wz-AlN:Mg,Ti with 25% Mg and 25% Ti as percentages of all cation sites, stress-free, one quasi-random Al24Mg12Ti12N48 cell | GGA-PBEsol (remark: the same calculation in r2SCAN+rVV10 missed its lab check) | electronic dielectric constant in the basal plane: 5.73 | extraordinary component of the high-frequency dielectric tensor, E ∥ c: 6.12
wurtzite GaN with B on 4.17% of the cation sites, (0001) film at +1% biaxial strain, one quasi-random Ga46B2N48 cell | DFT-LDA (remark: the same calculation in r2SCAN+rVV10 missed its lab check) | electronic dielectric constant in the basal plane: 5.73 | extraordinary component of the high-frequency dielectric tensor, E ∥ c: 5.83
wz-GaN:Zn,Ta with 4.17% Zn and 2.08% Ta as percentages of all cation sites, stress-free, one quasi-random Ga45Zn2TaN48 cell | r2SCAN+rVV10 (remark: this method missed its lab check) | electronic dielectric constant in the basal plane: 5.50 | extraordinary component of the high-frequency dielectric tensor, E ∥ c: 5.69
wurtzite AlN alloyed with Ga at 50% of the cation sites, stress-free, one quasi-random Al24Ga24N48 cell | HSE (remark: the same calculation in r2SCAN+rVV10 missed its lab check) | electronic dielectric constant in the basal plane: 4.58 | extraordinary component of the high-frequency dielectric tensor, E ∥ c: 4.73
wurtzite AlN with Be on 8.33% of the cation sites and Sn on 8.33% of the cation sites, stress-free, one quasi-random Al40Be4Sn4N48 cell | GGA-PBEsol (remark: the same calculation in r2SCAN+rVV10 missed its lab check) | electronic dielectric constant in the basal plane: 4.87 | extraordinary component of the high-frequency dielectric tensor, E ∥ c: 5.19
wz-GaN:Ca,Zr with 8.33% Ca and 8.33% Zr as percentages of all cation sites, (0001) film at 0% biaxial strain, one quasi-random Ga40Ca4Zr4N48 cell | r2SCAN+rVV10 (remark: this method missed its lab check) | electronic dielectric constant in the basal plane: 5.73 | extraordinary component of the high-frequency dielectric tensor, E ∥ c: 5.90
Al-doped wurtzite Zn0.67Mg0.33O with Al on 8.33% of cation sites and charge-compensating vacancies on 4.17% of cation sites, stress-free, one quasi-random Zn26Mg16Al4O48 cell | r²SCAN (remark: the same calculation in r2SCAN+rVV10 missed its lab check) | electronic dielectric constant in the basal plane: 3.45 | extraordinary component of the high-frequency dielectric tensor, E ∥ c: 3.52
wurtzite GaN alloyed with Sc at 16.7% of the cation sites, (0001) film at +1% biaxial strain, one quasi-random Ga40Sc8N48 cell | r²SCAN (remark: the same calculation in r2SCAN+rVV10 missed its lab check) | electronic dielectric constant in the basal plane: 5.64 | extraordinary component of the high-frequency dielectric tensor, E ∥ c: 5.75
wz-AlN:Ca,Hf with 16.7% Ca and 16.7% Hf as percentages of all cation sites, (0001) film at +3% biaxial strain, one quasi-random Al32Ca8Hf8N48 cell | GGA-PBEsol (remark: the same calculation in r2SCAN+rVV10 missed its lab check) | electronic dielectric constant in the basal plane: 5.48 | extraordinary component of the high-frequency dielectric tensor, E ∥ c: 5.77
wurtzite AlN alloyed with La at 8.33% of the cation sites, (0001) film at -3% biaxial strain, one quasi-random Al44La4N48 cell | DFT-LDA (remark: the same calculation in r2SCAN+rVV10 missed its lab check) | electronic dielectric constant in the basal plane: 5.00 | extraordinary component of the high-frequency dielectric tensor, E ∥ c: 5.25
wz-AlN:Ca,Ta with 25% Ca and 12.5% Ta as percentages of all cation sites, stress-free, one quasi-random Al30Ca12Ta6N48 cell | r²SCAN (remark: the same calculation in r2SCAN+rVV10 missed its lab check) | electronic dielectric constant in the basal plane: 5.04 | extraordinary component of the high-frequency dielectric tensor, E ∥ c: 5.22
wz-AlN:La (16.7 at.% of cations) with La in unbroken [0001] columns, stress-free, Al40La8N48 cell | HSE (remark: the same calculation in r2SCAN+rVV10 missed its lab check) | electronic dielectric constant in the basal plane: 4.91 | extraordinary component of the high-frequency dielectric tensor, E ∥ c: 4.86
wurtzite AlN with La on 33.3% of the cation sites, (0001) film at +2% biaxial strain, one quasi-random Al32La16N48 cell | GGA-PBEsol (remark: the same calculation in r2SCAN+rVV10 missed its lab check) | electronic dielectric constant in the basal plane: 6.66 | extraordinary component of the high-frequency dielectric tensor, E ∥ c: 6.59
wurtzite Al0.83Sc0.17N alloyed with Gd at 8.33% of the cation sites, stress-free, one quasi-random Al36Sc8Gd4N48 cell | r2SCAN+rVV10 (remark: this method missed its lab check) | electronic dielectric constant in the basal plane: 4.92 | extraordinary component of the high-frequency dielectric tensor, E ∥ c: 5.10
wurtzite Al0.67Sc0.33N alloyed with B at 16.7% of the cation sites, (0001) film at +3% biaxial strain, one quasi-random Al24Sc16B8N48 cell | r2SCAN+rVV10 (remark: this method missed its lab check) | electronic dielectric constant in the basal plane: 5.30 | extraordinary component of the high-frequency dielectric tensor, E ∥ c: 5.50
wz-GaN:Mg,Si with 16.7% Mg and 16.7% Si as percentages of all cation sites, (0001) film at -2% biaxial strain, one quasi-random Ga32Mg8Si8N48 cell | r2SCAN+rVV10 (remark: this method missed its lab check) | electronic dielectric constant in the basal plane: 4.92 | extraordinary component of the high-frequency dielectric tensor, E ∥ c: 5.21